Calculated properties

## gaseous triplet CuH(acac)(CH3), acac: acetylacetonate
ωB97X-D3(BJ) results
remark: a species has a lower, rearranged form; a species is a high-lying triplet, not what would really form
permanent electric dipole moment (μ): 3.44 D

## (0001) face of ruthenium with 25% of its hcp hollows filled by oxygen in a 2×2 superstructure, Si atom (in CH3ClSi; bonded to C and Cl, and to O and Ru of the surface) of reacted SiMeCl3 (split into CH3ClSi (on O and Ru) and 2 × Cl (on Ru)), adsorption density 0.99 nm⁻²
r²SCAN ΔSCF on r²SCAN+rVV10 geometries results
remark: its lab check passed, but had no case like this; other products may be lower
Si 2p3/2 binding energy (referenced to the Fermi level, calibrated to one measured line): 100.28 eV

## gas-phase dissociative electron attachment e⁻ + Hf(OMe)4(PMe3) → Hf(OMe)4⁻ + PMe3
ωB97M-V//ωB97X-D3(BJ) results
remark: not checked against measurements
thermochemical onset at 0 K: 1.26 eV

## Ru(dmbd)(CO)3 adsorbed on Al-terminated RuAl(100) precovered with 16.1 H per nm², 1.61 nm² cell, dmbd: 2,3-dimethylbutadiene
RPBE//rev-vdW-DF2 results
remark: the same calculation in rev-vdW-DF2 missed its lab check on clean surfaces
binding energy to the surface (negative if bound): -0.22 eV
change in E_ads with respect to the pristine surface (positive = less strongly bound): -0.47 eV

## formation of Al(CH3)2* and H* from AlH(CH3)2* on the Al/Rh-terminated RhAl(110) slab at an initial coverage of 15.8 Rh* per nm², in-plane cell area 1.01 nm²
rev-vdW-DF2 results
length of the breaking Al-H bond in the transition state: 2.44 angstrom
modulus of the imaginary harmonic frequency of the transition structure on a rigid slab: 298 cm^-1
transition-state net Bader charge of the adsorbate: 1.00 e
ΔE_ZPE‡ for the forward reaction: -0.04 eV

## the reaction HI* → H* + I* on Si-terminated tetragonal WSi2(112) precovered with 6.4 I per nm², 1.24 nm² cell
RPBE//rev-vdW-DF2 results
remark: the surface itself rearranges
activation energy from the adsorbed reactant: 1.26 eV
transition-state energy relative to the separately adsorbed products: 1.48 eV
E_TS relative to the gas-phase reactant: 1.32 eV
TS energy shift, covered minus clean surface, gas-referenced: 1.21 eV

## Zn2SnO4 (P4122) with Si at 3.12% of the Zn positions and a dopant density of 7.7×10^20 cm^-3, ordered neutral dopants, site CN = 4 (O neighbors), undoped-host lattice (r2SCAN), site sym. 2, w/o SOC
r²SCAN results
remark: not checked against measurements; another form is close in energy, and other methods may prefer it
carrier group velocity at the Fermi surface divided by that of the pristine host band, corrected for the array's zone folding: 0.99
retained spectral weight (unfolded band, Fermi surface): 95 %
Si-projected weight of the band at E_F: 0.6 %
pre-doping band weight on the replaced atom at E_F: 1.0 %

## vitreous Ga2O3, reaction Ga-O + HBr → Ga-Br + H-O of one molecule with one Ga-O bond, one representative bond, d(Ga–O) = 2.01 Å, forming ∠Ga–O–Ga = 112° and 136°, attacked Ga bound to 6 O, leaving O to 3 Ga
PBE0-D3(BJ) on r²SCAN+rVV10 geometries results
remark: a learned potential made the glass
theoretical Γ-point band gap of the cell before the molecule is introduced: 4.58 eV

## InGaZnO4 in P2/m, Ga on Zn's site next to interstitial O, with its cations ordered, net spin 1 μB at charge 0 and 0 μB at charge -1
DD-r²SCAN + one-dimensional multiphonon theory with HSE06 coupling results
remark: one charge is never the lowest (negative U); other routes probably dominate; such values missed their lab check badly, and real capture can be far faster
hole trapping cross-section at room temperature, direct multiphonon mechanism, trap charge -1 before capture: 1.2e-18 cm²

## rutile tin dioxide in P42/mnm, cobalt substitutional on tin, global-minimum configuration found for each charge state
r²SCAN results
remark: not checked against measurements
relaxation volume ΔV_rel of the 0 charge state: -10.3 Å^3

## amorphous mixed oxide of indium, gallium and zinc in the atomic proportions 1:1:2, O atom (bonded to 3 In; 3.12 Å from the defect) at an O vacancy (charge 0; the missing O was bonded to 2 In and 1 Ga; nearest metals Ga at 1.5 Å, In at 1.7 Å, In at 2.2 Å, Ga at 3.3 Å and Ga at 3.5 Å)
LAK on r²SCAN geometries results
remark: such values missed their lab check; a learned potential made the glass
¹⁷O C_Q: 4.37 MHz

## ZrF4-then-SiH3CH3 thermal ALD process for ZrSi2 on Si-terminated ZrSi2(021) (axes c < a < b), doses: 10 Pa for 2 s then 100 Pa for 10 s, with 5 s purges
a mean-field microkinetic model on optB88-vdW//rev-vdW-DF2 (worse than guessing on published processes) results
remark: this model missed its lab check; saturation is unsure, as dense layers rebuild the surface; no growth of ZrSi2, with solid C favoured; that may be false, as this functional puts deposition too far uphill
net growth per cycle of silicon at a deposition temperature of 300 °C: 0.00 atoms/nm²
net growth per cycle of zirconium at a deposition temperature of 300 °C: 0.00 atoms/nm²
net growth per cycle of silicon at a deposition temperature of 400 °C: 0.00 atoms/nm²
net growth per cycle of zirconium at a deposition temperature of 400 °C: 0.00 atoms/nm²

## next AlCl adsorbed on the (111) face of rhodium with an existing adlayer of 9.9 AlCl/nm², in-plane cell area 1.01 nm²
rev-vdW-DF2 results
remark: the layer rearranges into a higher form than its reference, and a lower one may exist
net Bader charge of the adsorbate: 1.18 e
work function change upon adsorption, ΔΦ: 0.25 eV
wavenumber of the stiffest harmonic adsorbate mode: 530 cm^-1

## interstitial hydrogen in amorphous indium gallium magnesium oxide (In:Ga:Mg = 1:1:1), E_F at the CBM, referenced to ½H2
HSE06 results
remark: a learned potential made the glass; the activation energy is too high, to judge by measurements on In-Ga-Zn oxides
σ(E_f,min + E_m,LR) over samples, q = +1: 0.10 eV

## germanium dangling bond with two Si back-bonds and one Ge back-bond near the SiO2/Si0.5Ge0.5(001) interface, Si0.5Ge0.5 relaxed, 0.5 Å into the Si0.5Ge0.5 from interface 2, total charge 0, reaction: Ge• + HF → Ge-F + H
HISS + transition-state theory with a kT/h prefactor results
remark: one path at one site in one model; the released atom ends up bonded, not free; not checked against measurements
log10 of the ZPE-corrected forward rate constant in s⁻¹ at 125 °C: -1.6
log10 of the ZPE-corrected forward rate constant in s⁻¹ at 400 °C: 4.6
log10 of the ZPE-corrected reverse rate constant in s⁻¹ at 125 °C: -2.7
log10 of the ZPE-corrected reverse rate constant in s⁻¹ at 400 °C: 3.9

## monoclinic zirconia in P21/c, gallium substitutional on zirconium adjacent to an aluminum substitutional on zirconium, charge -1, spin 1/2, about C1 symmetry, nucleus: Al with 6 O at 1.88 to 2.04 Å, part of the defect, 1.94 Å from the atom with the most spin
HSE06 results
remark: this charge is never the stable one; the isotropic part lacks core polarization
a_iso(²⁷Al): -23.6 MHz
axial part b of the aluminum-27 hyperfine interaction (A∥ = A_iso + 2b): 1.08 MHz